Simulation summary

crystal, system, method, remark, ΔE_el for the reaction [eV], "thermodynamic driving force as ΔG of reaction at 200 °C, each gas at 1 bar [eV]", "thermodynamic driving force as ΔG of reaction at 300 °C, each gas at 1 bar [eV]", "thermodynamic driving force as ΔG of reaction at 400 °C, each gas at 1 bar [eV]"
the reaction Ru(PF3)5(g) + 15 chd(g) → Ru(s) + 15 C6H6(g) + 5 PH3(g) + 15 HF(g), "chd: 1,3-cyclohexadiene", optB88-vdW//rev-vdW-DF2, "this method missed its lab check, putting depositions too far uphill", 6.64, -7.83, -10.43, -13.05